First-principles data

Crystal; Theory; Remark; Result
AlCu on an Al2O3 substrate; r²SCAN with HSE06 band edges; "a learned potential made the glass; doubtful"; p-type barrier height 4.44 eV
amorphous Ta2Ti2O9 on GaN; r²SCAN with hybrid band edges; a learned potential made the glass; valence band offset (VBO, barrier for holes) 1.06 eV